With WC, we obtain for a (0001) slab of hexagonal Fe3Sn intermetallic (P6_3/mmc) (4.3 Å film) a density of electronic states g(E) within roughly 0.2 eV on either side of the Fermi level of 1.166 states/eV per atom, a spin polarisation near the Fermi level of -62.11 % and a largest on-site spin moment of 2.567 μ_B. Calculations on the (001) surface of beta-TaNO (P21/c) (5.1 Å film) with PBE0@PBE yield an IP of 8.03 eV. Calculations on a sheet of GeSb2Te4 (R3m) (1 layer) with DFT-HSE06 (remark: doubtful) yield an IP of 4.79 eV. With DFT-PBEsol, we obtain for face-centered cubic Ni(110) (7.3 Å film) a magnetic moment of 0.66 μB/atom. With DFT-r2SCAN, we obtain for Ni2AlAs (Pmn21) (under -0.8% of biaxial strain in the (001) plane (on the ordered crystal's own axes)) a density of electronic states g(E) within roughly 0.4 eV on either side of the Fermi level of 0.331 states/eV per atom. Calculations on monoclinic ordered W0.25Mo0.75S2 (Cm) with PBE+D3(BJ) yield a mean atomic volume of 17.2 Å3/atom. Calculations on C substituting for P (next to 1 Al, 2 B and 1 P) in AlBP2 (C2/m) (1 in 24) with rVV10 yield a substitution energy E_sub of 1.98 eV. Calculations on hexagonal Na8Mg3InPb4 intermetallic (P-6m2) with PET-OMAD-S (machine-learned potential) yield a Debye temperature from elastic constants of 187.9 K.